HfO2 (space group Pca21), La on Hf's site next to N on O's site, charge +2, at a 3-fold site of O, C1 symmetry; HSE06 at r2SCAN's lattice; ⟨d(N–O)⟩ over 2 O neighbors of the defect N 1.438 Å